DFT results

| Formula | Symmetry | Case | Functional | Average outward displacement of the defect's nearest neighbors [Å] | Maximum host-atom displacement Δr<sub>max</sub> [Å] |
|---|---|---|---|---|---|
| Ni6Zn2C | Fm-3m | neutral Ni-on-Zn antisite, 36-atom cell | DFT-r2SCAN | -0.020 | 0.020 |